{"compound": "rhombohedral BaNi2(AsO4)2", "space_group": "R-3", "system": "(01-15) facet, outermost layer O, subsurface O", "method": "r2SCAN+U", "local moment on the nickel atoms nearest the surface [μ_B]": 1.64}
{"compound": "A15 Nb3Al", "space_group": "Pm-3n", "system": "(110) facet, outermost layer half a plane of Nb, subsurface Nb and Al", "method": "DFT (r2SCAN)", "outward relaxation of surface Nb atoms relative to the slab center [Å]": -0.37}
{"compound": "Cu2CdSn0.333Ge0.667Se4", "space_group": "I-42m", "system": "random mixed crystal", "method": "DFT (r2SCAN)", "V/N [Å3/atom]": 23.6}
{"compound": "orthorhombic Ba3Ti2O7", "space_group": "Fmm2", "system": "Ti-site Ta, in the growth that favours it most", "method": "r2SCAN with HSE06 band edges", "remark": "further charges may be stable", "midgap formation energy [eV]": -1.43}
{"compound": "Mg2Ti3O8", "space_group": "P63mc", "system": "Li on Mg's site, site 2b at 1/3 2/3 0, in the growth that favours it most", "method": "r2SCAN with HSE06 band edges", "ΔEf(q = -1) with the Fermi energy at the VBM [eV]": 2.63}
{"compound": "monoclinic MnSb2S4", "space_group": "C2/m", "system": "(100) facet, outermost layer Sb, subsurface 2 S, from the bulk band edges", "method": "r2SCAN+rVV10", "E_vac − E_CBM [eV]": 3.13}
{"compound": "rhombohedral ZnNi4O8", "space_group": "R-3m", "system": "(10-11) facet, outermost layer O, subsurface O and ZnNi2 and, on the other side, outermost layer 2 O, subsurface 2 Ni", "method": "DFT (r2SCAN)", "average surface energy [J/m²]": 1.39, "tensile surface stress averaged over both faces and all in-plane directions [N/m]": 1.7}
{"compound": "cubic In5S8", "space_group": "F-43m", "system": "(331) facet, outermost layer half a plane of S, subsurface 2 In and, on the other side, outermost layer half a plane of S, subsurface In", "method": "DFT (r2SCAN)", "average surface energy [J/m²]": 0.14, "tensile surface stress averaged over both faces and all in-plane directions [N/m]": 0.1}